Computed values

## monoclinic HfO2 (space group #14), lithium-calcium pair (Li_i–Ca_Hf)
HSE results
remark: the host may rearrange around Ca_Hf–Li_i(+1); the host may rearrange around Ca_Hf(0)
binding energy (positive if they attract) (Ca_Hf(0) + Li_i(+1) → Ca_Hf–Li_i(+1)): 0.16 eV